Calculated properties

formula  symmetry  theory  energy of formation [eV per atom]
orthorhombic RbCaZnF₆  Imma  r2SCAN  -2.96
monoclinic SrAu₄  C2/m  r2SCAN  -0.49
rhombohedral Ga₂SnBr₆  R3  r2SCAN+rVV10  -0.83
monoclinic Mg₃Si₂As₄  C2/c  r2SCAN  -0.42
SrAuAl  P213  r2SCAN  -0.68
triclinic AgIrO₄  P1̄  r2SCAN  -0.46
trigonal Cs₂LiPuBr₆  P3̄m1  r2SCAN+rVV10  -1.98
orthorhombic Zr₂CoIr  Amm2  r2SCAN  -0.56